Computed values

Within RPBE on r²SCAN+rVV10 geometries, one Ni atom on unsupported 1H-MoS2 monolayer at 6% biaxial tensile strain with a closest pair of S vacancies split between the two faces (remark: the same calculation in r2SCAN+rVV10 missed its lab check) is found to have an adsorption energy at the most stable site, relative to the isolated atom (positive = bound) of 3.93 eV and a lowest-energy-site energy with respect to an adatom on the pristine monolayer of -1.07 eV. the reaction MoCp(CO)2(NO)* → MoCp(CO)2* + NO* on Mo(110) was studied in optB88-vdW//rev-vdW-DF2 (remark: the same calculation in rev-vdW-DF2 missed its lab check; an earlier saddle may be higher; it probably has a faster way to split), where its energy barrier for the surface reaction from the adsorbed initial state equals 0.53 eV and its apparent activation energy relative to the gas-phase reactant equals -5.43 eV. the Σ13(431)[-111] symmetric tilt GB in fcc Au was studied in PBEsol + Landauer transport (remark: the same calculation in r2SCAN missed its lab check), where its RA equals 0.175 fΩ m², its mean probability of electron backscattering at the interface equals 13.4 % and its Landauer conductance per unit cross-sectional area equals 0.7676 ×10¹⁵ S/m². An O atom (bonded to 3 In and 1 Zn; 2.60 Å from the defect) at an O vacancy holding one H (charge -1; as H on metal; the missing O was bonded to 3 In and 1 Ga; nearest metals Ga at 1.6 Å, In at 2.2 Å, In at 2.4 Å, In at 2.5 Å and Ga at 3.4 Å) in amorphous phase of In-Ga-Zn-O with 2:1:2 cation stoichiometry was studied in LAK on r²SCAN geometries (remark: such values missed their lab check; a learned potential made the glass; the structure isn't a minimum in HSE06; it may ionize in a larger cell; metals trap two of the electrons, and in HSE06 such forms are almost never as stable as charge +1), where its NQCC C_Q for ¹⁷O equals -1.47 MHz. the Ga–I bond in gas-phase GaI was studied in r²SCAN-D4//ωB97X-D3(BJ) (remark: not checked against measurements), where its D_0 equals 3.51 eV. Within r²SCAN on r²SCAN+rVV10 geometries, the reaction Si-CH3 + H2 → Si-H + CH4 of one molecule with one Si-CH3 bond in low-k organosilicate glass (SiCOH) with a 1:1 CH3:Si ratio (Si22C22O33H66 supercell) (attack on Si bonded to 2 O and 2 C, cleaving one 1.86 Å bond to C that carries 3 H and 1 Si, at 110°, 111° and 112° to that bond, site chosen for low TS energy) (remark: barely checked against measurements; the glass is a bond-switching model; other bonds change too; probably about 0.2 eV too low, to judge by coupled cluster on molecules) is found to have a TS energy (relative to the isolated molecule and bare glass) of 2.86 eV and a ΔE‡ relative to the molecule's lowest minimum beside the bond of 2.85 eV. Within DLPNO-CCSD(T)/CBS//B3LYP-D4 plus ωB97M-V/SMD solvation, the aqueous cleavage of the Si-Si bond of SiH3-SiH3 (a cluster model of silicon) by F⁻ with NH4⁺ (with 3 extra water molecules treated explicitly, 1 mol L⁻¹ preassembled etchant, via an associative pathway) (remark: this method missed its lab check) is found to have a Gibbs free energy of the product complex relative to the separated reactants at 25 °C of -30.3 kJ/mol. The reaction O-W(NtBu)2(NMe2)* + H2O → O-W(NtBu)2(OH)* + HNMe2 (co-reactant's ligand exchange; following O-H* + W(NtBu)2(NMe2)2 → O-W(NtBu)2(NMe2)* + HNMe2; the grafted W is bonded to one O and one OH of the surface) on amorphous InGaZnO4 with 6.9 OH per nm² (1.16 nm² cell) was studied in ωB97M-V//r²SCAN+rVV10 (remark: r2SCAN+rVV10 missed its lab check on barriers; a higher saddle may lie on the way; one patch of a glass that a learned potential made), where its activation energy from the adsorbed state equals 1.20 eV, its transition-state energy relative to the separated reactants equals 0.26 eV and its reverse activation barrier measured from the adsorbed final state equals 0.75 eV. A substrate-free layer, 0.42 nm thick, parallel to the (110) plane of rhodium aluminide (RhAl) in Pm-3m (2 monolayers) was studied in DFT (r2SCAN) (remark: this method missed its lab check on elements' work functions), where its work function equals 4.83 eV. A surface W atom (bonded to 10 W, and to C of the adsorbate; 0.1 Å above the adsorbate-free surface's top heavy atom; one of 2 alike) beside reacted CO2 (split into CO (on W) and O (on W)) on bare W(110) (coverage 0.88 per nm²) was studied in r²SCAN on r²SCAN+rVV10 geometries (remark: other products may be lower), where its W Bader charge (ground state) equals 0.31 e, its Q_Bader of W (final state, incl. core-hole charge) equals -0.27 e and its initial-state ΔBE(W 4f7/2) range across like atoms (max − min) equals 0.14 eV. the polar Pca2₁ phase of ZrO2 with 6.25 cat.% Ca and 6.25 cat.% W (unstressed, disorder represented by a single Zr28Ca2W2O64 quasirandom cell) was studied in DFT (PBEsol) (remark: not checked against measurements), where its a equals 5.258 angstrom, its lattice constant b equals 5.057 angstrom and its cell parameter c equals 5.082 angstrom. Ir(111) under 3% of biaxial compression was studied in r²SCAN+rVV10, where its work function Φ equals 5.63 eV. Within rev-vdW-DF2//r²SCAN+rVV10, H2O adsorbed on a full inhibitor layer of ethanethiol (bound by EtSH → C2H5S* + ½ H2; 6.3 per nm²) on clean (0001) surface of ruthenium (supercell area of 1.57 nm²) (remark: r2SCAN+rVV10 missed its lab check on layers' densities and losses) is found to have a non-dissociative adsorption energy (negative if bound) of -0.04 eV. the gas-phase dissociative electron attachment e⁻ + C2HF3 → CF2=CH⁻ + F (parent molecule: trifluoroethylene) was studied in PBE0-D3(BJ)//ωB97X-D3(BJ) (remark: not checked against measurements), where its reaction threshold energy from thermochemistry at 0 K equals 3.32 eV. Within LAK on r²SCAN geometries, a Zn atom (bonded to 4 O at 1.98 to 2.08 Å) in amorphous phase of In-Ga-Zn-O with 5:1:6 cation stoichiometry (quenched, defect-free, sample ID 4) (remark: such values missed their lab check; a learned potential made the glass) is found to have a ⁶⁷Zn quadrupolar coupling constant C_Q of 12.9 MHz. A surface Zn atom (bonded to O, and to 2 N of the adsorbate; 1.5 Å above the adsorbate-free surface's top heavy atom) beside the adsorbed product of the step Hf(NMe2)3* → Hf(NMe2)2* + NMe2* (earlier: Hf(NMe2)4 dissociates at its bond to NMe2) on bare wurtzite ZnO(10-10) (coverage 0.75 per nm²) was studied in r²SCAN+rVV10 (remark: the product may have lower forms), where its Zn–O bond length equals 2.03 angstrom, its minimum Zn–N bond distance to the adsorbed species equals 1.96 angstrom and its longest surface–adsorbate Zn–N bond equals 2.01 angstrom. Within r²SCAN-D4//ωB97X-D3(BJ), gaseous TiOI (name: iodooxotitanium) (remark: not checked against measurements; an electronic state is unsure; probably a little low, as the bonds to iodine come out too short) is found to have an anion VDE of 1.73 eV. An O atom (in CH2O2; bonded to C, and to Si of the surface) of reacted HCOOH (turned into C2H5O2 (with CH3 from the slab, on Si)) on amorphous SiO2 with 2.1 OSiMe3 and 2.1 OH per nm² (coverage 0.69 per nm²) was studied in r²SCAN+rVV10 (remark: one small patch, and a learned potential made the glass; the surface is metastable, as it has a lower form; other products may be lower), where its O–C bond length equals 1.42 angstrom, its O–Si bond length to the surface equals 1.64 angstrom and its z − z(top heavy atom of the adsorbate-free surface) equals -0.4 angstrom. A vacancy of Ga in zinc-blende GaP in F-43m (charge -2, spin 1/2, about C3v symmetry, nucleus: Ga with 4 P at 2.33 to 2.40 Å, 5.8 Å from the atom with the most spin, mean of 3 alike) was studied in r²SCAN on HSE06 geometries (remark: the isotropic part lacks core polarization; in a test radical the isotropic part was over 25% off the all-electron value), where its ⁶⁹Ga isotropic hyperfine coupling equals 31.0 MHz and its ⁶⁹Ga anisotropic hyperfine parameter b (A∥ = a + 2b) equals 4.04 MHz. A Pd interstitial defect in hexagonal gallium mononitride was studied in r²SCAN with HSE06 band edges (remark: a lower state may be missing; less sure for a partly filled d or f shell; the host's gap may be too narrow), where its transition level ε(+/2+) measured from the VBM equals 0.83 eV, its transition level ε(+/2+) measured down from the CBM equals 2.39 eV, its transition level ε(0/+) measured from the VBM equals 1.20 eV and its transition level ε(0/+) measured down from the CBM equals 2.01 eV. Within r²SCAN+rVV10, a MoS2/WS2/MoS2 sandwich structure in the AbA/BcB/CaC configuration (bottom/middle/top) (sites labeled bottom to top, uppercase for anions and lowercase for cations, strained to the same lattice parameter) (remark: not checked against measurements) is found to have a Δz between the facing atomic planes of layers 1 and 2 (bottom layer = 1) of 3.119 angstrom and a Δz between the facing atomic planes of layers 2 and 3 (bottom layer = 1) of 3.113 angstrom. Within DFT (r2SCAN), Cl trapped at a vacancy of Ni in Ni3Al in Pm-3m (remark: not checked against measurements; run without spin, though r2SCAN would give the crystal moments; the small cell strains the interstitial, raising its energy) is found to have a log10 of the vacancy-to-host-atom ratio at which half of the chlorine is trapped at 100 °C of -48.4, a log10 of the vacancy-to-host-atom ratio at which half of the chlorine is trapped at 400 °C of -27.0 and a log10 of the vacancy-to-host-atom ratio at which half of the chlorine is trapped at 800 °C of -17.0. Within DFT (r2SCAN), a Zn atom (bonded to 4 O at 1.93 to 2.00 Å) in amorphous phase of In-Ga-Zn-O with 1:3:6 cation stoichiometry (quenched, defect-free, sample ID 4) (remark: such values missed their lab check; a learned potential made the glass) is found to have a ⁶⁷Zn quadrupolar coupling constant C_Q of 8.6 MHz and an electric field gradient asymmetry parameter of 0.55. The model's 2 Si atoms bonded to two Ge and two O in the Si0.25Ge0.75 in a stack of SiO2/relaxed Si0.25Ge0.75(001) was studied in PBEsol on HSE06 geometries (remark: atoms' shifts narrowly missed their lab check; one small model of the interface; the alloy is an ordered stand-in; the frozen core made Si's shifts 12% too large in test molecules), where its mean initial-state Si 2p BE shift vs. the mean line inside the Si0.25Ge0.75 equals 0.63 eV, its initial-state Si 2p XPS shift (minimum, referenced to the average peak position inside the Si0.25Ge0.75) equals 0.63 eV and its highest initial-state Si 2p core-level shift with respect to the mean in the Si0.25Ge0.75 interior equals 0.64 eV. The reaction H(g) + NH2* → NH* + H2(g) (abstraction by a radical) at a surface C atom on otherwise H-passivated 4H-SiC (000-1) surface (next to one H-capped C atom, supercell area 0.98 nm²) was studied in HSE06-D3(BJ)//r²SCAN+rVV10 (remark: r2SCAN+rVV10 missed its lab check on barriers; no saddle was found), where its overall energy barrier including desorption (largest rise from any state to a subsequent one) equals 0.09 eV. Within ωB97M-V//r²SCAN+rVV10, the ligand transfer F* + SiCl4 → Cl* + SiFCl3, which hands Cl to a top Hf atom (originally bonded to 5 F and 3 O) on fluorinated (-111) facet of m-HfO2 carrying 18.3 F per square nanometre (cell area 1.31 nm²) (remark: r2SCAN+rVV10 missed its lab check on barriers; other bonds change too; the product has a lower form; the starting site has a lower form; the surface is metastable, as it has a lower form) is found to have an overall barrier including desorption (largest rise from any state to a later one) of 1.20 eV. Within harmonic transition-state theory on rev-vdW-DF2, the reaction TiI4* + SiH3* → TiI3* + SiH3I* on Si-terminated C49-TiSi2(021) (axes a < c < b) (remark: this method missed its lab check on barriers; the surface itself rearranges; further bonds break past the saddle) is found to have a log10(kf/s⁻¹) at 200 °C, per site at unit coverages of -2.8, a log10(kf/s⁻¹) at 300 °C, per site at unit coverages of -0.1, a log10(kf/s⁻¹) at 400 °C, per site at unit coverages of 1.7 and a log₁₀(k_−1/s⁻¹), reverse step, per site with θ = 1 for each reacting adsorbate, T = 300 °C of 7.1. an adlayer of atomic N on Mo/N-terminated β-Mo2N(001) (A = 1.08 nm²) was studied in r²SCAN+rVV10//rev-vdW-DF2 (remark: not checked against measurements; lies above a mixture of thinner and denser layers in rev-vdW-DF2), where its average formation energy per adsorbed species at 3.7 per square nanometre, relative to N2 in the gas phase equals -1.24 eV. Within scalar-relativistic MP2, the isolated neutral Ti–Kr diatomic system (ΔE = E_pair − ΣE_atom, lowest electronic state identified) (remark: not checked against measurements) is found to have an interaction potential at an internuclear distance of 0.9 Å of 199.0 eV, an interaction potential at an internuclear distance of 1 Å of 129.1 eV, an interaction potential at an internuclear distance of 1.1 Å of 87.02 eV, an interaction potential at an internuclear distance of 1.2 Å of 59.28 eV, an interaction potential at an internuclear distance of 1.3 Å of 40.49 eV and an interaction potential at an internuclear distance of 1.4 Å of 27.92 eV. Within ωB97M-V/SMD//B3LYP-D4 with no outer waters, the [Fe(C6H4O2)(H2O)4] species in an aqueous medium (octahedral, quintet, ligand bound by 2 phenolic O; ligand, in any protonation state: catecholate) is found to have an IAO partial charge of Fe of 1.39 e, an intrinsic atomic orbital charge on the catecholate ligand of -1.69 e, a mean IAO fragment charge per aquo ligand of 0.07 e, a partial charge on the most positive H atom from intrinsic atomic orbital analysis of 0.430 e and an atomic spin population of iron of 3.76. Within DFT (PBEsol), perovskite-structured SrTiO3 (epitaxial (110) film, in-plane biaxial strain of -1%, monoclinic Cm, pseudocubic a ≤ b) (remark: the same calculation in PBEsol on the r2SCAN+rVV10 structure missed its lab check; its symmetry isn't settled) is found to have an electronic dielectric constant along a of 6.24, a b-axis optical permittivity of 6.26 and an optical dielectric constant along the c axis of 6.29. Within DFT (r2SCAN), a Ge dangling bond (backed by three Ge) with added Cl near the interface of HfO2 on Ge(001) (0.6 Å into the Ge from interface 2, the lower (001) face of Ge against HfO2) (remark: one site in one model; shallow levels aren't counted; a lower structure may be missing; the passivant also bonds to other atoms; includes a wider rearrangement of the stack) is found to have a stable charge state throughout the Ge band gap of 0.00 e.